Computed values

LAK on r2SCAN geometries predicts that an O atom (bonded to 2 In and 1 Ga; 3.83 Å from the defect) at an O vacancy (charge 0; the missing O was bonded to 3 In and 1 Zn; nearest metals Zn at 1.5 Å, In at 2.1 Å, In at 2.1 Å, In at 2.6 Å and In at 3.5 Å) in a-In–Ga–Zn–O with cation ratio In:Ga:Zn = 2:1:1 (remark: such values missed their lab check; a learned potential made the glass; it may ionize in a larger cell) has a C_Q (e²qQ/h) of ¹⁷O of 4.95 MHz.